Within rev-vdW-DF2//r²SCAN+rVV10, the ligand transfer F* + TiCl4 → Cl* + TiFCl3, which hands Cl to the added Al atom (originally bonded to 5 F; already with 2 Cl in place of as many F) on α-AlF3(01-12) with one extra AlF3 formula unit (periodic surface cell, 1.92 nm² in area) (remark: r2SCAN+rVV10 missed its lab check on barriers; a higher saddle may lie on the way; a lower path may exist; other bonds change too; the barrier may be largely the molecule's release from another site) is found to have an activation barrier (from the adsorbed state) of 0.71 eV, a transition-state energy (relative to the separated reactants) of -0.58 eV and a reverse barrier (from the adsorbed products) of 0.38 eV.

Within PBEsol (partly with r²SCAN force constants) + T-matrix, Be substituting for Hf in baddeleyite-type HfO2 (charge state -2, Be relaxed off-center, resembling an interstitial–vacancy pair) (remark: not checked against measurements; the defect's scattering is probably a little low; a charged defect's resonance can depend on the cell's size; the host's anharmonic force constants fit less well than usual) is found to have a lowest resonant phonon-scattering frequency (sharp or broad, from the scattering phase shifts) of 4.4 THz.

Within r²SCAN+rVV10, the reaction FeCl2* + pyridine(g) → FeCl2(py)* (py = pyridine) at the added Fe atom (originally bonded to 4 Fe) on Fe(110) with an adatom (1.44 nm² cell) (remark: not checked against measurements; a state may be metastable) is found to have a reaction energy of the ligand's uptake of -3.04 eV.

Within r²SCAN+rVV10, Ag in an interstitial position in Te-I is found to have a Bader charge of the Ag atom (defect charge +1) of 0.18 e.

The band of the Si-H stretch of SiH bonded to three Si (one mode per cell) at the reacting site before the step H* + H* → H2(g) (at neighbouring atoms of two dimers in one row (Si-H and Sn-H)) on H-passivated Si(001)-2×1 (computational cell 2.4 nm² in area) was studied in DFT-PBEsol, where its harmonic wavenumber equals 2095 cm-1.

Within DFT-PBEsol, a single Na adatom on Rh(111) (remark: the same calculation in r2SCAN+rVV10 missed its lab check on barriers) is found to have a hopping diffusion barrier in the easiest direction of 0.015 eV.

Within rev-vdW-DF2, the band of the wag of NH2 bonded to Mo (one mode per cell) at the reacting site after the step O-MoOCl3* + NH3 → O-MoOCl2(NH2)* + HCl (earlier: MoOCl4 binds at O-H and loses Cl as HCl) on α-cristobalite SiO2(101) with 4.9 single silanols per nm² (1.6 nm² cell) (remark: such values missed their lab check in r2SCAN+rVV10; the product may have lower forms) is found to have a harmonic wavenumber of 825 cm-1.

Within r²SCAN with a full core hole, an O atom (neighbours Zn at 1.93 Å (which has 3 O), Zn at 2.01 Å (4 O), In at 2.18 Å (6 O), In at 2.20 Å (5 O); 2.59 Å from the defect) at an O vacancy (charge +2; the missing O was bonded to 3 In and 1 Zn; nearest metals In at 2.2 Å, Zn at 2.2 Å, In at 2.5 Å, In at 2.5 Å and Zn at 3.2 Å) in indium zinc oxide (amorphous, 1 In per 2 Zn) (1 eV broadening applied, energy calibrant: measured ZnO peak) (remark: not checked against measurements; a learned potential made the glass; includes a lasting rearrangement of the glass) is found to have a peak cross-section of the O K-edge absorption (1st of 2 peaks) of 0.93 Mb and a peak cross-section of the O K-edge absorption (2nd of 2 peaks) of 0.88 Mb.

Within ωB97X-D3(BJ), the pre-reaction complex of the gas-phase ligand exchange ZrH3Cl + AlH3 → ZrH4 + AlH2Cl (spin-zero state) is found to have a H-Al Mayer bond order (additional bond between the two reactants) of 0.63 and a total Hirshfeld charge on the first reactant's atoms of -0.12 e.

Within PBE0-D3(BJ) on r²SCAN+rVV10 geometries, the reaction Al-O + NH3 → Al-NH2 + H-O of one molecule with one Al-O bond in a-Al2SiO5 (for one 1.7 Å Al–O bond chosen for its low-energy transition state, attacked Al coordinated by 4 O, leaving O by 2 Al, Al–O–Al angle 126°) (remark: barely checked against measurements; a learned potential made the glass; other bonds change too; probably about 0.2 eV too low, to judge by coupled cluster on molecules; the search is unsure in glasses with a metal; the attacked bond doesn't fully break) is found to have a transition-state energy (relative to the free gas and the empty glass) of -0.14 eV.

MoO2Cl2/InAs(110), clean surface (associative (non-dissociative) adsorption at 0.64 nm⁻²) was studied in RPBE-D3//r²SCAN+rVV10 (remark: the same calculation in r2SCAN+rVV10 missed its lab check), where its adsorption energy (negative if bound) equals -1.20 eV.

Al(N(CH3)2)2(ads) → Al(N(CH3)2)(ads) + N(CH3)2(ads) on NiAl(100), Al termination was studied in optB88-vdW//rev-vdW-DF2 (remark: this method puts whole depositions too far uphill), where its reaction energy (each species adsorbed separately) equals -0.14 eV.